Computed values

crystal	case	functional	remark	distance of closest approach (at 1 eV) [Å]	distance of closest approach (at 3 eV) [Å]	distance of closest approach (at 10 eV) [Å]	distance of closest approach (at 30 eV) [Å]	distance of closest approach (at 100 eV) [Å]
isolated system of one neutral platinum atom and one neutral lead atom	lowest electronic state found, head-on collision, vs. center-of-mass energy	scalar-relativistic PBE0	not checked against measurements; lacks spin-orbit coupling, which matters here	1.949	1.889	1.757	1.569	1.308